Simulation summary

When an O atom (bonded to 3 In; 2.87 Å from the defect) at interstitial H (charge +1; as a hydroxyl; nearest metals In at 2.7 Å, In at 2.7 Å, In at 2.8 Å, In at 2.8 Å and In at 2.9 Å) in amorphous In-Ga-Zn oxide (In:Ga:Zn = 10:1:1) is calculated with r²SCAN (remark: such values missed their lab check; a learned potential made the glass), the ¹⁷O NMR quadrupolar coupling parameter C_Q is 5.13 MHz and the η (EFG) is 0.50.
We ran r2SCAN ΔSCF on a V_O center in rutile TiO2 (charge +2, atom: O with 3 Ti at 1.78 to 1.98 Å, 4.0 Å from the defect) (remark: such values missed their lab check) and found that its O 1s core-electron binding energy shift (ΔCEBE) relative to the pristine lattice is 0.63 eV, its O 1s initial-state CLS vs. defect-free bulk is 0.45 eV and its core-hole screening component of the oxygen 1s XPS chemical shift vs. the defect-free crystal is 0.18 eV.
We ran DFT-LDA on Ho-doped polar orthorhombic Hf0.5Zr0.5O2 (Pca2₁) with Ho on 6.25% of cation sites and charge-compensating vacancies on 1.56% of O sites (stress-free, one quasi-random Hf15Zr15Ho2O63 cell) (remark: not checked against measurements) and found that its average high-frequency dielectric constant ε∞ is 5.25.
We ran a mean-field microkinetic model on r2SCAN+rVV10//rev-vdW-DF2 (worse than guessing on published processes) on thermal ALD of Ru on Ru(0001) from Ru(EtCp)(dmpd), then HCHO (doses: 10 Pa for 2 s then 100 Pa for 10 s, with 5 s purges, dmpd: 2,4-dimethylpentadienyl) (remark: this model missed its lab check; the model has no sink for the precursor's carbon, so any that stays limits growth; no growth of Ru, with solid C favoured; that may be false, as this functional puts deposition too far uphill) and found that its net number of Ru atoms deposited per unit area per cycle at 100 °C is 0.00 atoms/nm², its net number of Ru atoms deposited per unit area per cycle at 200 °C is 0.00 atoms/nm², its net number of Ru atoms deposited per unit area per cycle at 300 °C is 0.00 atoms/nm² and its net number of Ru atoms deposited per unit area per cycle at 400 °C is 0.00 atoms/nm².
We ran PBE0-D3(BJ)//ωB97X-D3(BJ) on the dissociative (e,2e) ionization of gas-phase AgCl(N2) to N2⁺ and neutral AgCl (remark: not checked against measurements) and found that its thermochemical threshold Eth(0 K) is 16.27 eV.
When MnP-type NiSi with Zn substituted on Ni sites at the (110) twin boundary (one solute atom per 0.68 nm²) is calculated with RPBE (remark: not checked against measurements; the fracture surfaces are metastable), the solute-induced change in the work of separation per solute atom in the Rice-Wang model, lowest-energy site on either fracture surface (negative = embrittling) is -1.21 eV.
We ran scalar-relativistic r2SCAN on a single gas-phase pair of neutral C and Si atoms (lowest electronic state found) and found that its E(next) − E(lowest) for the electron configurations found at R = 0.07 Å is 0.25 eV, its E(next) − E(lowest) for the electron configurations found at R = 0.1 Å is 0.72 eV, its E(next) − E(lowest) for the electron configurations found at R = 0.125 Å is 0.95 eV, its E(next) − E(lowest) for the electron configurations found at R = 1.3 Å is 0.38 eV, its E(next) − E(lowest) for the electron configurations found at R = 1.4 Å is 0.20 eV and its E(next) − E(lowest) for the electron configurations found at R = 1.5 Å is 0.66 eV.
We ran transition-state theory on RPBE with r2SCAN+rVV10's prefactor on a single Ru adatom on two layers of pseudomorphic Cu on Ir(111) (remark: not checked against measurements; the adatom is metastable, as it's lower once it enters or rearranges the surface; it's partly embedded in the top layer; the added element's arrangement is assumed) and found that its k_hop per path along the easiest direction (T = 25 °C) is 1.9e+11 s⁻¹.
When an O atom (bonded to 1 In and 2 Zn; 2.97 Å from the defect) at an O vacancy holding one H (charge -1; as H on metal; the missing O was bonded to 2 Ga and 1 Zn; nearest metals Ga at 1.8 Å, Zn at 2.0 Å, Ga at 2.8 Å, Zn at 3.1 Å and Zn at 3.6 Å) in low-density amorphous InGaZnO4 (5.24 g/cm³) is calculated with r²SCAN (remark: such values missed their lab check; a learned potential made the glass; it may ionize in a larger cell; metals trap two of the electrons, and in HSE06 such forms are almost never as stable as charge +1), the ¹⁷O NMR quadrupolar coupling parameter C_Q is 2.97 MHz and the η (EFG) is 0.38.
When an In atom (bonded to 5 O at 2.07 to 2.28 Å) in amorphous In-Ga-Zn-O (In:Ga:Zn = 4:2:3) (defect-free, quenched sample 2) is calculated with r²SCAN (remark: such values missed their lab check, which had only other elements; a learned potential made the glass), the ¹¹⁵In C_Q is -293 MHz and the η (EFG) is 0.68.
When the N_i-N_i complex in GaN (in its lowest form at each charge) is calculated with DD-r2SCAN (remark: not checked against measurements), the lowest principal value of the elastic dipole tensor for q = +1, EF = E_VBM (positive = expansive) is 9.2 eV, the middle eigenvalue of the elastic dipole tensor, charge state +1, EF at the valence band maximum (positive for lattice expansion) is 20.4 eV and the largest eigenvalue of the defect force-dipole tensor at charge +1, with the Fermi level at the valence band edge (positive when the defect expands the lattice) is 45.8 eV.
We ran B3LYP-D4/C-PCM with no outer waters on [Ag(S2O3)2]³⁻ dissolved in water (linear, singlet, ligand bound by 2 S; ligand, in any protonation state: thiosulfate) and found that its ZPE is 74.4 kJ/mol and its co-ordination number of the silver centre is 2.
We ran ωB97M-V/SMD//B3LYP-D4 on the wet-etch reaction in which aqueous HF2⁻ breaks the Si-Si bond of silicon modeled as a SiH2(OH)-SiH(SiH3)2 cluster (3 further explicit waters, etchant at 1 mol/L, associative path) (remark: this method missed its lab check) and found that its electronic energy of the product complex relative to the isolated reactants is -168.2 kJ/mol.
We ran GGA-PBEsol on polar Pca2₁ ZrO2 with cation-site fractions of 12.5% La and 12.5% Nb (stress-free, one quasi-random Zr24La4Nb4O64 cell, single domain, axis 1 the long one and 3 along the polarization as counted from fluorite) (remark: not checked against measurements; the polar phase is strongly distorted) and found that its piezoelectric strain coefficient d33,f of a laterally clamped film, along c is -59.61 pm/V.
We ran HSE on BaCu (space group #194) (r2SCAN structure) (remark: without dispersion, so weakly bound layers or chains may lie too far apart) and found that its areal ballistic conductance for transport normal to the (0001) plane is 0.203 ×10¹⁵ S/m², its areal ballistic conductance for transport normal to the (10-10) plane is 0.213 ×10¹⁵ S/m², its areal ballistic conductance for transport normal to the (11-20) plane is 0.210 ×10¹⁵ S/m² and its areal ballistic conductance for transport normal to the (10-11) plane is 0.220 ×10¹⁵ S/m².
We ran r²SCAN on a Ga atom (bonded to 4 O; 3.98 Å from the defect) at interstitial H (charge -1; as H on metal; nearest metals Ga at 1.6 Å, Ga at 2.1 Å, Ga at 2.9 Å, Zn at 3.1 Å and Zn at 3.2 Å) in amorphous Ga-Zn-O with Ga:Zn = 2:1 (remark: such values missed their lab check; a learned potential made the glass; usually not the lowest form at this charge; includes a lasting rearrangement of the glass) and found that its ⁷¹Ga C_Q is 5.6 MHz and its η (EFG) is 0.52.
When the inversion domain boundary of Holt's type on (10-10) in BN (space group P63mc) is calculated with PBEsol on r2SCAN geometries (remark: not checked against measurements), the planar fault energy is 5222 mJ/m².
When the surface step C2H5* + O* → CH3CH* + OH* on the (0001) face of cobalt is calculated with r2SCAN+rVV10//rev-vdW-DF2 (remark: not checked against measurements), the ΔE_rxn (species adsorbed separately) is 0.25 eV.
We ran HSE06 ΔSCF on r2SCAN+rVV10 geometries on a Cl atom (in Cl5Si2; bonded to Si, and to Al of the surface; Cl-Si 2.20 Å, Cl-surface Al 2.51 Å; one of 2 alike) of reacted Si2Cl6 (split into Cl5Si2 (on Al and O) and Cl (on Al)) on bare, unpassivated (0001) surface of the α polymorph of Al2O3 (coverage 0.73 per nm²) (remark: its lab check passed, but had no case like this; other products may be lower) and found that its Cl 2p3/2 core ionization energy (relative to the vacuum level of the surface with no adsorbate, calibrated using one experimental peak) is 204.32 eV.
When a La_Si center in 4H-SiC (4H polytype, quasi-cubic (k) Si site, charge -1) is calculated with PBEsol (partly with r2SCAN force constants) + T-matrix (remark: not checked against measurements; the defect's scattering is probably a little low; a weak resonance can come from the cell's size; from a small supercell, whose images affect the defect strongly), the phonon frequency at the scattering resonance is 2.7 THz.
When a W_Hf center in ordered Hf0.5Zr0.5O2 (space group #7) (net spin 2 μB at charge 0 and 3 μB at charge -1) is calculated with DD-r2SCAN (remark: from an extrapolated curve; such barriers missed their lab check, and real ones can be far lower), the ΔEb for electron capture, q = 0 (classical, from potential energy curves along the configuration coordinate) is 0.00 eV and the Marcus barrier for electron capture in charge state 0 is 0.00 eV.
When the capture of a free electron by vapor-phase PCl2(NCO) with dissociation to PCl2⁻ + NCO is calculated with PBE0-D3(BJ)//ωB97X-D3(BJ) (remark: not checked against measurements), the thermochemical threshold Eth(0 K) is 2.05 eV.
We ran rev-vdW-DF2 on Hf in place of one Ni atom 0.7 Å below the Ni-terminated δ-Ni2Si(100) surface (axes b < a < c) (remark: this method missed its lab check on pure metals; the clean slab may be magnetic) and found that its incorporation energy of Hf in place of Ni with respect to crystalline Hf and ferromagnetic crystalline Ni is 0.59 eV.
When H interstitial (H_i) near the interface, nitrided SiO2 on 4H-SiC polar faces (1.1 Å into the amorphous SiO2 from interface 1, the Si face, (0001), of 4H-SiC against nitrided SiO2, bonded to 1 C at charge +2, bonded to 1 Si at charge -1) is calculated with HISS (remark: one site in one model; shallow levels aren't counted; includes a wider rearrangement of the stack), the q(EF = E_VBM), 4H-SiC is 2 e and the defect charge state with the Fermi level at the conduction band edge of 4H-SiC is -1 e.
When an O atom (bonded to 1 In and 3 Zn; 3.92 Å from the defect) at an O vacancy holding one H (charge -1; as H on metal; the missing O was bonded to 3 In and 1 Zn; nearest metals In at 1.7 Å, In at 2.3 Å, In at 2.5 Å, In at 2.5 Å and Zn at 3.5 Å) in amorphous In-Zn oxide (In:Zn = 1:1) is calculated with HSE06 on r2SCAN geometries (remark: such values missed their lab check; a learned potential made the glass; it may ionize in a larger cell; metals trap two of the electrons, and in HSE06 such forms are almost never as stable as charge +1; the sign means little, as η is near 1), the ¹⁷O NMR quadrupolar coupling parameter C_Q is -2.58 MHz.
When gaseous RuO2(OSi(OH)3)2 is calculated with ωB97M-V//ωB97X-D3(BJ), the spin multiplicity M of the ground electronic state is 1.
When α-V3S (r2SCAN structure) is calculated with HSE, the areal ballistic conductance for transport normal to the (001) plane is 0.456 ×10¹⁵ S/m², the areal ballistic conductance for transport normal to the (100) plane is 0.267 ×10¹⁵ S/m², the areal ballistic conductance for transport normal to the (110) plane is 0.256 ×10¹⁵ S/m², the areal ballistic conductance for transport normal to the (101) plane is 0.428 ×10¹⁵ S/m² and the areal ballistic conductance for transport normal to the (111) plane is 0.407 ×10¹⁵ S/m².
We ran PBEsol on rescaled r2SCAN geometries on an unsupported (111) film with a thickness of 1.53 nm, made of CoSi2 (space group #225) (15 atomic layers, both faces Si-terminated and cut 0.77 Å above the next Co layer) and found that its N(EF) is 0.471 states/(eV atom).
We ran ωB97X-D3(BJ) on the gas-phase formation of MoO2(NH2NH)I and HI from MoO2I2 and N2H4 by protonolysis and found that its Mo–I bond distance (reacting bond, first reactant) is 2.57 angstrom, its Mayer bond order (MBO) of the reactive Mo–I bond in the first reactant is 1.12, its q(Mo) (Hirshfeld, reactant 1) is 0.75 e, its r(H-N) for the reacting bond of reactant 2 is 1.02 angstrom and its Mayer bond order (MBO) of the reactive H–N bond in the second reactant is 0.99.
When a H_i center in 2H-WS2 (2H polytype, at the measured lattice, charge 0, Cs symmetry, local vibrational mode: the 2nd highest of 4, a bend or wag of H across its bond to S) is calculated with GGA-PBEsol, the harmonic frequency is 562 cm^-1.
When the reaction GeH4(g) → GeH3* + H* (dissociative adsorption; GeH3 goes to the Si atom and H to the Ge atom) at two bonded surface atoms (bare Si and bare Ge) on otherwise hydrogen-covered silicon (110) surface (1.25 nm² cell) is calculated with HSE06-D3(BJ)//r2SCAN+rVV10 with a ωB97M-V cluster correction (remark: r2SCAN+rVV10 missed its lab check on barriers; a lower path may exist; one fragment hasn't reached its own site; other bonds change too), the barrier for the reverse reaction is 1.11 eV.
When gaseous GaBr2I (name: dibromoiodogallium) is calculated with PBE0-D3(BJ)//ωB97X-D3(BJ) (remark: not checked against measurements), the adiabatic ionisation energy is 9.67 eV and the adiabatic electron affinity EA_ad is 2.10 eV.